First-principles data

| Compound | Case | Theory | Remark | Result |
|---|---|---|---|---|
| Al-terminated θ-CuAl2(110) / 7 atomic planes of Ti-terminated rock-salt TiN(111) / Al-terminated θ-CuAl2(110) junction | layers named in order from the bottom, domain matching 7:19:7 in surface cells, strain within 1.8%, close-packed rows offset in azimuth by 10° then 10° relative to the preceding layer | GGA-PBEsol | the same calculation in r2SCAN missed its lab check; an idealized interface; a lead's crystal is distorted beside the interface | work of adhesion (between the lower CuAl2 and the TiN) 3.26 J/m² |
| the hcp Ru(0001) / 4 atomic planes of bcc Nb(110) / hcp Ru(0001) junction | listed from the bottom up, matched at 11:9:11 surface cells, strained by up to 0.2%, each crystal's close-packed rows turned from the last one's by 5° then 5° | r²SCAN | this method missed its lab check; an idealized interface | work of adhesion (between the Nb and the upper Ru) 4.89 J/m² |
| hcp Ru(0001) / L12 Zr3Al(111) junction | stack order bottom → top, 16:3 coincidence-lattice match, strained by at most 0.4%, twist angle 30° between consecutive crystals' close-packed rows | GGA-PBEsol | the same calculation in r2SCAN missed its lab check; an idealized interface | work of adhesion (between the lower Ru and the upper Zr3Al) 4.58 J/m² |
| B20 CoSi(001) / 4 atomic planes of hcp Ru(0001) / B20 CoSi(001) junction | layers named in order from the bottom, domain matching 5:15:5 in surface cells, strain within 1.7%, close-packed rows offset in azimuth by 3° then 3° relative to the preceding layer | GGA-PBEsol | the same calculation in r2SCAN missed its lab check; an idealized interface | work of adhesion (between the lower CoSi and the Ru) 4.01 J/m² |
| bcc-V(110)/fcc-Ir(111) heterostructure | bottom → top, 15:14 surface cells, ε_max = 1.8%, close-packed rows ∥ | RPBE | the same calculation in r2SCAN missed its lab check; an idealized interface | work of adhesion (between the lower V and the upper Ir) 5.47 J/m² |
| fcc Cu(111) / 1 atomic plane of rock-salt TiN(001) / fcc Cu(111) junction | films in order from the bottom, supercell of 5/3/5 surface cells, strained ≤ 2.3% to match, close-packed rows of each film at 14° then 14° to those of the film below, no misorientation between the two leads | RPBE | the same calculation in r2SCAN missed its lab check; an idealized interface | work of adhesion (between the lower Cu and the TiN) 1.10 J/m² |
| the bcc Mo(110) / 9 atomic planes of O-terminated monoclinic MoO2(010) / bcc Mo(110) junction | listed from the bottom up, matched at 12:3:12 surface cells, strained by up to 2.8%, each crystal's close-packed rows turned from the last one's by 12° then 12° | GGA-PBEsol | the same calculation in r2SCAN missed its lab check; an idealized interface; a layer is distorted or partly rebuilt; a lower structure may exist | work of adhesion (between the lower Mo and the MoO2) 3.42 J/m² |